single O atom inserted into amorphous Mo2C, results from individual cells averaged | r²SCAN (remark: not checked against measurements; a most stable site has a host atom moved to another place, and a lower one may have been missed; a learned potential made the glass) | zero-point correction to the solution energy at the most stable site (from triplet O2 gas): 0.04 eV | zero-point vibrational correction to E_a for diffusion: -0.01 eV